- Sr5La2Pd17 (P-3m1): DFT (r2SCAN) volume 19.7 Å3/atom
- Mg4Ag3Tl (P4/mmm), (001) surface, another cut: DFT (r2SCAN) surface energy γ 0.67 J m⁻²
- RaMg2Sb2 (P-3m1): DFT (r2SCAN) shear modulus 26 GPa, E-modulus 64 GPa
- TiVInC (P63mc): DFT (r2SCAN) volume 14.1 Å3/atom
- FeRh(101) (P4/nmm): DFT (r2SCAN) WF 4.40 eV
- CsSc8Te10 (Pmm2): DFT (r2SCAN) ρ 4.94 g/cc, energy relative to competing phases 5 meV/atom, cohesive energy 4.35 eV atom⁻¹, DOS at EF 0.32 per eV per atom
- La47NbAl16 (I4/mmm): DFT-PBEsol formation energy from the elements -0.18 eV atom⁻¹
- Zr3Ta2Ga3C(112) (Cmcm): DFT (r2SCAN) surface energy γ 1.94 J m⁻²
- Al2TeO6 (Pnma): DFT (r2SCAN) formation energy from the elements -2.29 eV atom⁻¹
- Rb3Cu3W2S7 (P21): DFT (r2SCAN) magnetization M 0.00 μB per atom
- Ta2WO8 (Cmmm): DFT (r2SCAN) ρ 8.62 g/cc, cohesive energy 7.03 eV atom⁻¹
- ordered In0.5Ga0.5As (I-42d): r²SCANh calculated Eg^dir 0.94 eV, ρ 5.50 g/cc, energy relative to competing phases 10 meV/atom [experimental value: In0.5Ga0.5As (alloy, F-43m): band gap 0.72 eV (polycrystal, 300 K, direct, n = 5e16 to 2.5e18 cm-3, photoconductivity)]